BLYP run on V5Cu (P4/mmm) finished: density of states within about 0.2 eV of the Fermi level = 1.324 states/eV per atom
PBEsol run on Ta3Nb2CrC6 (P3m1), -3% strain applied along the [1-100] axis finished: net moment = 0.13 μB per atom
HSE06 run on In3AsS3 (Cm), -1.5% biaxial strain in the (010) plane finished: longest distance from As to its first shell of neighbours = 2.611 Å, strain normal to the (010) plane = 0.587 %
PBEsol run on GdBi2O4Cl (P4/mmm) finished: net moment = 0.88 μB per atom
r2SCAN run on CsNa2AgO2 (I4/mmm) finished: energy of formation = -1.11 eV per atom
PBEsol run on BaAl2SnO6 (P4/mmm), 4 GPa finished: volume = 10.4 Å³ per atom
MS-B86bl run on WAlO4 (Immm), at 10 GPa (remark: doubtful: the cells may differ in a second way, such as a distortion that only some of them made, so their differences needn't come from the stated change) finished: density of states within about 0.4 eV of the Fermi level = 0.490 states/eV per atom
r2SCAN run on Zn2PN3 (Cmc2_1), -1.2% strain applied along the [100] axis finished: volume = 10.4 Å³ per atom
SevenNet-l3i5+D3(BJ) (machine-learned potential) run on Zr2TiPtS8 (P2/m), +2.4% uniaxial strain along [010] finished: volume = 19.8 Å³ per atom
HSE06+D3(BJ) run on C6H8Br4Hg2N2 (P-1) (remark: doubtful) finished: hole mass (harmonic mean over directions) = 1.194 m_e
r2SCAN run on VCo (Pm-3m), +3% strain along the [111] axis, no transverse cell relaxation finished: uniaxial stress, positive in tension = 9.980 GPa
r2SCAN run on ordered Y2Si2.5Ge0.5 (C2/m), -1% strain applied along the [001] axis finished: volume = 20.2 Å³ per atom